First-principles data

Fe$_5$Ni$_6$Ge in Immm, (001)-oriented surface, 5.2 Å film by r2SCAN => surface energy σ 2.54 J/m2
CsMnBr3 in P63/mmc, (10-10) surface, 13.1 Å film by r²SCAN+rVV10 (remark: not the ground state; doubtful: it includes the strain energy of another functional's geometry) => surface energy σ 0.18 J/m2
PbFCl-type NdSF, (001)-oriented surface, 6.8 Å film by SevenNet-l3i5 (machine-learned potential) => surface energy σ 0.53 J/m2
RuRh$_3$ in P6$_3$/mmc, (0001)-oriented surface, 6.5 Å film by PET-OMat-S (machine-learned potential) => surface energy σ 2.16 J/m2
Sc$_3$In$_2$Te$_6$ in C2/m, (110)-oriented surface, 11.9 Å film by HSE06 (remark: doubtful: it includes the strain energy of another functional's geometry) => surface energy σ 0.33 J/m2
HfGeS in P4/nmm, (100) surface, 9.0 Å film by SCAN+rVV10 (remark: doubtful: it includes the strain energy of another functional's geometry) => surface energy σ 1.54 J/m2
ScAgZn$_2$ in Fm$\bar{3}$m, (110)-oriented surface, 18.0 Å film by OFR2 (remark: doubtful: it includes the strain energy of another functional's geometry) => surface energy σ 1.29 J/m2
Zn2OS in I-42d, (110) surface, 7.0 Å film by HSE06 => surface energy σ 0.59 J/m2
Rb$_2$PdO$_2$ in Cmc2$_1$, (010)-oriented surface, 16.8 Å film by r2SCAN => surface energy σ 0.64 J/m2
BaTiO$_3$ in C2/m, (001)-oriented surface, 12.1 Å film by HISS+SOC (remark: doubtful: it includes the strain energy of another functional's geometry) => surface energy σ 0.69 J/m2
FeIr$_2$Rh in Pmm2, (110)-oriented surface, 6.5 Å film by PBEsol (remark: not the ground state) => surface energy σ 2.48 J/m2
BaCoO$_2$ in P3$_1$21, (10$\bar{1}$0)-oriented surface, 11.5 Å film by MACE-MPA-0 (machine-learned potential) => surface energy σ 0.81 J/m2
Ir5Rh4 in Immm, (010) surface, 8.1 Å film by r2SCAN => surface energy σ 3.05 J/m2
MgCd$_2$S$_3$ in Cmc2$_1$, (010)-oriented surface, 7.1 Å film by r2SCAN => surface energy σ 0.47 J/m2
CoPt$_3$Ni$_2$ in Cmmm, (010)-oriented surface, 5.7 Å film by GAM (remark: doubtful: it includes the strain energy of another functional's geometry) => surface energy σ 1.98 J/m2
Pt4Ag5 in I4/mmm, (100) surface, 8.5 Å film by r2SCAN => surface energy σ 1.44 J/m2
MgPtO$_3$ in R3c, (11$\bar{2}$0)-oriented surface, 10.3 Å film by optB88-vdW (remark: doubtful: it includes the strain energy of another functional's geometry) => surface energy σ 2.09 J/m2
CaBe2Ge2-type TbIr2Si2 (100) surface, 6.1 Å slab by HSE06 (remark: doubtful: it includes the strain energy of another functional's geometry) => surface energy σ 1.90 J/m2
TiRh in Cmcm, (001)-oriented surface, 8.5 Å film by MACE-MPA-0 (machine-learned potential) => surface energy σ 1.87 J/m2
monoclinic Sr2AuN (010) surface in P21/m, 7.8 Å slab by r2SCAN => surface energy σ 0.52 J/m2
TiSi in Cmcm, (010)-oriented surface, 4.7 Å film by vdW-DF2 => surface energy σ 1.32 J/m2
LaAuN in P4/nmm, (100)-oriented surface, 5.5 Å film by TM (remark: doubtful: it includes the strain energy of another functional's geometry) => surface energy σ 1.59 J/m2
Mn$_2$FeNi in I$\bar{4}$m2, (100)-oriented surface, 7.0 Å film by SevenNet-l3i5 (machine-learned potential) => surface energy σ 2.19 J/m2
WMoCrC$_3$ in P3m1, (11$\bar{2}$0)-oriented surface, 4.3 Å film by PBEsol => surface energy σ 3.83 J/m2
La6Ru2Zn in C2/m, (010) surface, 10.5 Å film by BEEF-vdW (remark: doubtful: it includes the strain energy of another functional's geometry) => surface energy σ 0.80 J/m2
InAl$_2$P$_2$As in P6$_3$mc, (10$\bar{1}$0)-oriented surface, 10.4 Å film by PET-OMat-S (machine-learned potential) => surface energy σ 0.52 J/m2
Pt$_2$CuGa in I4/mmm, (100)-oriented surface, 6.0 Å film by PET-MAD-S 1.6 (machine-learned potential) => surface energy σ 1.84 J/m2
ScCoCuIn in F$\bar{4}$3m, (110)-oriented surface, 4.4 Å film by HSE06 (remark: doubtful: it includes the strain energy of another functional's geometry) => surface energy σ 1.69 J/m2
LaRhPdP$_2$ in P4/nmm, (100)-oriented surface, 4.2 Å film by PET-OMAD-S (machine-learned potential) => surface energy σ 1.08 J/m2
CsRbLa$_2$O$_4$ in P$\bar{6}$m2, (11$\bar{2}$0)-oriented surface, 9.3 Å film by LDA (remark: doubtful: it includes the strain energy of another functional's geometry) => surface energy σ 0.83 J/m2
Ti$_2$Nb in I4/mmm, (001)-oriented surface, 4.4 Å film by r²SCAN+SOC => surface energy σ 1.69 J/m2
BaCu$_2$HfSe$_4$ in I222, (001)-oriented surface, 12.7 Å film by r2SCAN => surface energy σ 0.23 J/m2